First-principles data

Calculations on hexagonal V4C3Si in P6_3/mmc, No. 194 with DFT-LDA (remark: doubtful: it includes the strain energy of another functional's geometry) yield a formation energy from the elements of -0.6 eV atom⁻¹.
With MACE-MPA-0 (machine-learned potential), we obtain for tetragonal Cu4Ag in P4/mmm, No. 123 a formation energy from the elements of 0.1 eV atom⁻¹.
With vdW-DF-C09, we obtain for orthorhombic Bi4Y2La3Sb in Imm2, No. 44 (remark: doubtful: it includes the strain energy of another functional's geometry) a formation energy from the elements of -1.0 eV atom⁻¹.
With PET-OMat-S (machine-learned potential), we obtain for rhombohedral Al12Ni3CuNb8 in R-3m, No. 166 a formation energy from the elements of -0.5 eV atom⁻¹.
Calculations on orthorhombic Au2Ni3CoMn2N in Fmm2, No. 42 with optB88-vdW (remark: doubtful: it includes the strain energy of another functional's geometry) yield a formation energy from the elements of -0.1 eV atom⁻¹.
Calculations on monoclinic Sn2Ag5CuSb2 in Pm, No. 6 with r2SCAN meta-GGA yield a formation energy from the elements of 0.1 eV atom⁻¹.
Calculations on Hf3TaMn4 in P4/mmm with DFT (PBEsol) yield a formation energy from the elements of -0.2 eV atom⁻¹.
Calculations on orthorhombic ZnHf3O in Cmcm, No. 63 with DFT (PBEsol) yield a formation energy from the elements of -1.2 eV atom⁻¹.
With DFT-LDA, we obtain for monoclinic PdCaF5 in C2/c, No. 15 (remark: doubtful: it includes the strain energy of another functional's geometry) a formation energy from the elements of -2.7 eV atom⁻¹.
Calculations on orthorhombic WV2TiN2 in Imm2, No. 44 with r2SCAN+SOC (remark: doubtful: it includes the strain energy of another functional's geometry) yield a formation energy from the elements of -0.9 eV atom⁻¹.
With DFT (PBEsol), we obtain for orthorhombic ordered ZnS0.6Se0.4 in Imm2, No. 44 a formation energy from the elements of -0.8 eV atom⁻¹.
With DFT (PBEsol), we obtain for scheelite-type LuVO4 in I41/a a formation energy from the elements of -3.0 eV atom⁻¹.
Calculations on monoclinic TiSbSe4 in C2/m, No. 12 with HSE06+D3(BJ) (remark: doubtful: it includes the strain energy of another functional's geometry) yield a formation energy from the elements of -0.7 eV atom⁻¹.
With RPA@r2SCAN, we obtain for monoclinic V3TaB4 in Cm, No. 8 a formation energy from the elements of -0.8 eV atom⁻¹.
With r2SCAN meta-GGA, we obtain for tetragonal ZnRhRuTi in P4mm, No. 99 a formation energy from the elements of -0.6 eV atom⁻¹.
With AM05, we obtain for rhombohedral ordered ScIn0.5Ga0.5O3 in R-3, No. 148 a formation energy from the elements of -2.6 eV atom⁻¹.